Simulation summary

Crystal; Space group; System; Theory; Remark; Result
chalcopyrite-type ZnGeP2; -; Co dopant on a Ge site (Co_Ge), 1 in 8; GGA-PBEsol; doubtful: the moment doesn't fit the electron count, so bands are partly filled on this k-mesh; "net spin moment of the cell 0.779 μB; largest spin moment on one atom 0.455 μB"
NaAgV2O4F4; P2/c; Zn dopant on an Ag site (Zn_Ag), 1 in 4; HLE16; -; "net spin moment of the cell 0.999 μB; largest spin moment on one atom 0.804 μB"
LaSAt; R-3m; Cl substituting for S, 1 in 8; rVV10; -; "net spin moment of the cell 1 μB; largest spin moment on one atom 0.071 μB"
Tl2PdClBr3; Amm2; neutral Br vacancy (V_Br) (site 2 of 2), 28-atom cell; r²SCAN; -; "net spin moment of the cell 1 μB; largest spin moment on one atom 0.626 μB"
Li4CuCl5; R3m; neutral Cl vacancy (site 4 of 5), 40-atom cell; r²SCAN; -; "net spin moment of the cell 1 μB; largest spin moment on one atom 0.040 μB"
AuInCr4S8; F-43m; neutral Cr self-interstitial (Cr_i), 28-atom cell; r²SCAN; doubtful: the moment doesn't fit the electron count, so bands are partly filled on this k-mesh; "net spin moment of the cell 29.1 μB; largest spin moment on one atom 3.483 μB"
NpAl2; Fd-3m; neutral interstitial N atom (N_i), 24-atom cell; GGA-PBEsol; doubtful: a reported test of magnetic order or of stability may not show what is said of it; net spin moment of the cell 23.15 μB
rhombohedral Zn2GeO4; -; Ga dopant on a Ge site (Ga_Ge), 1 in 6; GGA-PBEsol; -; "net spin moment of the cell 0.999 μB; largest spin moment on one atom 0.193 μB"
Cd8S5SeTe2; Pmm2; Mn substituting for Cd (site 1 of 6), 1 in 16; r²SCAN+rVV10; -; "net spin moment of the cell 5 μB; largest spin moment on one atom 4.373 μB"
beta-Sr2SiO4; P21/c; Ag substituting for Sr (8-fold site), 1 in 8; SCAN+rVV10; -; "net spin moment of the cell 0.999 μB; largest spin moment on one atom 0.444 μB"
MoOCl3; C2; neutral Cl vacancy (V_Cl) (site 1 of 3), 30-atom cell; LDA; -; "net spin moment of the cell 6.998 μB; largest spin moment on one atom 0.993 μB"
Cd4Al6O12S; I-43m; neutral Cd-on-Al antisite, 46-atom cell; LDA; -; "net spin moment of the cell 0.999 μB; largest spin moment on one atom 0.134 μB"
AuCoF6; -; Rh substituting for Co in a sheet, 1 in 4; vdW-DF-cx; -; "net spin moment of the cell 12 μB; largest spin moment on one atom 2.916 μB"
Li2O; Fm-3m; Ni dopant on a Li site (Ni_Li), 1 in 32; PBEsol+U; -; "net spin moment of the cell 1 μB; largest spin moment on one atom 1.041 μB"
MgO2; Pa-3; B substituting for O, 1 in 32; GGA-PBEsol; -; "net spin moment of the cell 1 μB; largest spin moment on one atom 0.121 μB"
Sr2AlNbO6; Fm-3m; Zn substituting for Al, 1 in 4; AM05; doubtful; net spin moment of the cell 0.974 μB
Ga10Al6PSe13S2; P3m1; far pair; LDA; doubtful; net spin moment of the cell 0.094 μB
LiSr2CuO4; P4/mmm; neutral Cu vacancy (V_Cu), 32-atom cell; r²SCAN; doubtful: the moment doesn't fit the electron count, so bands are partly filled on this k-mesh; "net spin moment of the cell 2.778 μB; largest spin moment on one atom 0.503 μB"
ScAl5N6; P3m1; Si dopant on an Al site (Si_Al) (site 1 of 5), 1 in 20; Hartree-Fock; -; "net spin moment of the cell 1 μB; largest spin moment on one atom 0.061 μB"
Ga5Al2As6Sb; R3m; neutral Sb self-interstitial (Sb_i), 42-atom cell; r²SCAN; doubtful: the moment doesn't fit the electron count, so bands are partly filled on this k-mesh; "net spin moment of the cell 0.749 μB; largest spin moment on one atom 0.178 μB"
Ga7N2P3As2; P1; neutral Ga vacancy (V_Ga) (site 6 of 7), 28-atom cell; r²SCAN; doubtful: the moment doesn't fit the electron count, so bands are partly filled on this k-mesh; "net spin moment of the cell 0.554 μB; largest spin moment on one atom 0.168 μB"
beta-MoSi2; -; Mn dopant on a Si site (Mn_Si), 1 in 18; WC; doubtful: the moment doesn't fit the electron count, so bands are partly filled on this k-mesh; "net spin moment of the cell 3.646 μB; largest spin moment on one atom 3.054 μB"
wolframite-type InVO4; P2/c; Br dopant on an O site (Br_O) (2-fold site), 1 in 16; r²SCAN; -; "net spin moment of the cell 1 μB; largest spin moment on one atom 0.797 μB"
MgBi2O6; P42/mnm; Ni dopant on a Bi site (Ni_Bi), 1 in 8; r²SCAN; -; "net spin moment of the cell 1 μB; largest spin moment on one atom 0.171 μB"
In7As3Sb4; Cm; neutral In vacancy (site 6 of 7), 42-atom cell; GGA-PBEsol; doubtful; "net spin moment of the cell 0.143 μB; largest spin moment on one atom 0.015 μB"
Ga2AlB3As6; Cm; neutral B self-interstitial (B_i), 48-atom cell; LDA; doubtful; "net spin moment of the cell 0.458 μB; largest spin moment on one atom 0.045 μB"
angelellite (Fe4As2O11); P-1; Mn substituting for Fe (site 2 of 2), 1 in 8; TM; not the ground state; "net spin moment of the cell 35 μB; largest spin moment on one atom 4.051 μB"
Ca3AsClBr2; P4/mmm; neutral As on the Cl site (As_Cl), 28-atom cell; GGA-PBEsol; doubtful: the moment doesn't fit the electron count, so bands are partly filled on this k-mesh; "net spin moment of the cell 1.852 μB; largest spin moment on one atom 0.862 μB"
NaBaAgSnS4; I-4; As dopant on a S site (As_S), 6.25% As; r²SCAN; -; "net spin moment of the cell 1 μB; largest spin moment on one atom 0.277 μB"
SrAl4O7; C2/c; Hg dopant on an Al site (Hg_Al) (site 1 of 2), 1 in 16; TASK; -; "net spin moment of the cell 1.002 μB; largest spin moment on one atom 0.222 μB"
cubic SrTiO3; -; Au dopant on a Ti site (Au_Ti), 12.5% Au; GGA-PBEsol; doubtful; "net spin moment of the cell 0.407 μB; largest spin moment on one atom 0.181 μB"
2H-BaNiO3; P63/mmc; Be substituting for Ni, 1 in 6; EV93; -; "net spin moment of the cell 1.998 μB; largest spin moment on one atom 0.453 μB"